With r2SCAN meta-GGA, we obtain for a (0001) film of Mg3YCu3 (about 9 Å thick (on the ordered crystal's own axes), with Zn for the outermost Mg) a work function Φ of 3.9 eV. With r2SCAN meta-GGA, we obtain for a rhenium-on-palladium substitution in orthorhombic PdSe2 (Pbca, #61) (1/8 substitution) an energy of substitution of 0.3 eV.